Computed values

Task: estimate the r²SCAN result for Lu2CuFeO5 [Pmn21, orthorhombic].
Answer: calculated lowest direct bandgap 0.91 eV